Calculated properties

Cu$_{3}$TeSe in No. 6, 2/2 SL; DFT (PBEsol); average distance d$_{avg}$ from Te to the 5 nearest atoms 2.635 angstrom; average distance d$_{avg}$ from Se to the 5 nearest atoms 2.501 angstrom